DFT results

At the DFT-r2SCAN level, tetragonal TaNb6W (P4/mmm) shows a minimum Nb–Nb interatomic distance of 2.82 Å, a distance between the nearest niobium and tungsten atoms of 2.82 Å and a distance between the nearest tantalum and niobium atoms of 2.86 Å.
According to DFT-r2SCAN, monoclinic Ti8O2N3 (C2/m) has a distance between the nearest titanium and nitrogen atoms of 2.06 Å and a distance between the nearest titanium and oxygen atoms of 2.11 Å.
At the r2SCAN+rVV10 level, BaCu2SnSe3S (P1) shows a distance between the nearest copper and sulfur atoms of 2.21 Å, a distance between the nearest copper and selenium atoms of 2.34 Å, a distance between the nearest tin and sulfur atoms of 2.46 Å and a distance between the nearest barium and selenium atoms of 3.32 Å.
According to DFT-r2SCAN, trigonal Tl3AcAs2O6 (P-3m1) has a distance between the nearest arsenic and oxygen atoms of 1.76 Å, a distance between the nearest actinium and oxygen atoms of 2.47 Å and a distance between the nearest thallium and oxygen atoms of 2.97 Å.
According to DFT-r2SCAN, RbTiVS4 (Cm) has a distance between the nearest titanium and sulfur atoms of 2.39 Å, a distance between the nearest vanadium and sulfur atoms of 2.43 Å and a distance between the nearest rubidium and sulfur atoms of 3.27 Å.
According to r2SCAN+rVV10, triclinic C8H8BrN3O2S (P-1) has a distance between the nearest carbon and sulfur atoms of 1.71 Å and a distance between the nearest carbon and bromine atoms of 1.90 Å.
According to DFT-r2SCAN, Mg3Pd (P63/mmc) has a distance between the nearest magnesium and palladium atoms of 2.68 Å.
At the r2SCAN+rVV10 level, tetragonal FrYSe4 (P4/nbm) shows a minimum Se–Se interatomic distance of 2.40 Å, a distance between the nearest yttrium and selenium atoms of 2.98 Å and a distance between the nearest francium and selenium atoms of 3.74 Å.